Simulation summary

crystal & system & theory & remark & Hf 4f7/2 relative binding energy (substrate line set to zero) [eV] & initial-state part of BE(Hf 4f7/2) − BE(substrate Hf 4f7/2) [eV] & ΔBE_final(Hf 4f7/2) vs. substrate peak [eV] \\
\hline
surface-fluorinated (-111)-oriented monoclinic HfO2 (fluorine areal density 18.3 nm⁻²) & surface Hf atom (bonded to 4 F and 4 O; 2.2 Å below the adsorbate-free surface's top heavy atom) beside intact adsorbed EtSH, 0.76 nm⁻² coverage & r2SCAN ΔSCF on r2SCAN+rVV10 geometries & its lab check passed, but had no case like this; the surface is metastable, as it has a lower form; a bond of the surface opens; less sure for a transition metal in a compound & 0.97 & 0.65 & 0.32 \\